Calculated properties

IKSe3 (R3m) by PBE+D4 (remark: doubtful: it includes the strain energy of another functional's geometry) => formation energy -0.34 eV/atom
F6KTl2V (Fm-3m) by PBE => net magnetization 0.20 μB/atom